* Ti4Ge3Si [P21/m, #11], interstitial N: PBEsol binding energy (BE) of one additional N atom -0.04 eV, relaxation volume of one N interstitial 6.6 Å^3, change in total cell magnetisation on addition of one nitrogen atom 0.00 μB
* Co6Al19 [C2/m, #12], interstitial N: r2SCAN binding energy (BE) of one additional N atom 0.50 eV, relaxation volume of one N interstitial 4.0 Å^3, change in total cell magnetisation on addition of one nitrogen atom 0.00 μB
* Y4HfN5 [I4/m], interstitial N: r2SCAN binding energy (BE) of one additional N atom -1.00 eV, relaxation volume of one N interstitial 11.0 Å^3, change in total cell magnetisation on addition of one nitrogen atom 0.00 μB
* ZrNbNi6 [P-6m2, #187], interstitial N: r2SCAN binding energy (BE) of one additional N atom 0.54 eV, relaxation volume of one N interstitial 7.3 Å^3, change in total cell magnetisation on addition of one nitrogen atom 0.00 μB
* MnFe2Sn3 [Cmmm, #65], interstitial N: r2SCAN binding energy (BE) of one additional N atom -1.71 eV, relaxation volume of one N interstitial 29.6 Å^3, change in total cell magnetisation on addition of one nitrogen atom 1.99 μB
* Pt3Ag2 [R-3m, #166], interstitial N: BEEF-vdW binding energy (BE) of one additional N atom -1.77 eV, relaxation volume of one N interstitial 12.7 Å^3, change in total cell magnetisation on addition of one nitrogen atom 0.00 μB
* Sc3GeN2 [P63/mmc, #194], N self-interstitial: r2SCAN binding energy (BE) of one additional N atom 0.17 eV, relaxation volume of one N interstitial 5.1 Å^3, change in total cell magnetisation on addition of one nitrogen atom 0.00 μB
* Lu3Cu3Ga8 [Immm, #71], interstitial N: r2SCAN binding energy (BE) of one additional N atom 0.35 eV, relaxation volume of one N interstitial 9.3 Å^3, change in total cell magnetisation on addition of one nitrogen atom 0.00 μB
* SrNb8O14 [Pbam, #55], interstitial N: r2SCAN (remark: may include the filling of a band) binding energy (BE) of one additional N atom -0.43 eV
* Rh2WO6 [P42/mnm, #136], interstitial N: r2SCAN binding energy (BE) of one additional N atom -3.66 eV, relaxation volume of one N interstitial 9.7 Å^3, change in total cell magnetisation on addition of one nitrogen atom 1 μB
* Nb3AlC2 [P63/mmc], interstitial N: r2SCAN binding energy (BE) of one additional N atom 1.25 eV, relaxation volume of one N interstitial 3.5 Å^3, change in total cell magnetisation on addition of one nitrogen atom 0.00 μB
* ScNbNi6 [Pmm2, #25], interstitial N: r2SCAN binding energy (BE) of one additional N atom 0.36 eV, relaxation volume of one N interstitial 7.8 Å^3, change in total cell magnetisation on addition of one nitrogen atom 0.00 μB
* Sc8ZrN6 [R-3], interstitial N: r2SCAN binding energy (BE) of one additional N atom 4.57 eV, relaxation volume of one N interstitial -4.5 Å^3, change in total cell magnetisation on addition of one nitrogen atom 0.00 μB
* Sc2CuGa8 [P4/mmm], interstitial N: r2SCAN binding energy (BE) of one additional N atom -0.30 eV, relaxation volume of one N interstitial 12.2 Å^3, change in total cell magnetisation on addition of one nitrogen atom 0.00 μB
* Cd3BeSe4 [P-43m, #215], interstitial N: r2SCAN+rVV10 binding energy (BE) of one additional N atom -2.97 eV, relaxation volume of one N interstitial 13.2 Å^3, change in total cell magnetisation on addition of one nitrogen atom 1 μB
* Hf3C2N [P-3m1, #164], N self-interstitial: r2SCAN binding energy (BE) of one additional N atom -2.37 eV, relaxation volume of one N interstitial 9.8 Å^3, change in total cell magnetisation on addition of one nitrogen atom 0.00 μB
* Ba2Fe6O11 [Pnnm], interstitial N: r2SCAN+U (remark: with one O atom pushed out of its site) binding energy (BE) of one additional N atom -3.06 eV, relaxation volume of one N interstitial 7.0 Å^3
* ScPdPt6 [P4/mmm, #123], interstitial N: r2SCAN binding energy (BE) of one additional N atom -1.99 eV, relaxation volume of one N interstitial 12.5 Å^3, change in total cell magnetisation on addition of one nitrogen atom 0.00 μB
* Sr3Al8 [Immm, #71], interstitial N: r2SCAN (remark: in a cell of 22 atoms) binding energy (BE) of one additional N atom 1.52 eV, relaxation volume of one N interstitial -13.1 Å^3
* MgPt5 [Cmmm, #65], interstitial N: r2SCAN binding energy (BE) of one additional N atom -2.30 eV, relaxation volume of one N interstitial 12.6 Å^3, change in total cell magnetisation on addition of one nitrogen atom 0.00 μB
* Pd5Si [C2/m], interstitial N: r2SCAN binding energy (BE) of one additional N atom -1.66 eV, relaxation volume of one N interstitial 9.7 Å^3, change in total cell magnetisation on addition of one nitrogen atom 0.00 μB
* NdRuGe [P4/nmm, #129], interstitial N: r2SCAN (remark: 4f moments left out) binding energy (BE) of one additional N atom 0.87 eV, relaxation volume of one N interstitial 10.9 Å^3, change in total cell magnetisation on addition of one nitrogen atom 0.00 μB
* ZnTi6N4 [Cmcm, #63], N self-interstitial: r2SCAN binding energy (BE) of one additional N atom 1.00 eV, relaxation volume of one N interstitial 8.7 Å^3, change in total cell magnetisation on addition of one nitrogen atom 0.00 μB
* hcp Co, interstitial N: r2SCAN binding energy (BE) of one additional N atom -0.50 eV, relaxation volume of one N interstitial 10.6 Å^3, change in total cell magnetisation on addition of one nitrogen atom 1.54 μB